Calculated properties

| crystal | space group | case | functional | relative mass loss Δm/m0 for full Se removal [%] |
|---|---|---|---|---|
| Cu2CdSiTeSe3 | Cm | species: Se, start: crystal | r2SCAN+rVV10 | 37.5 |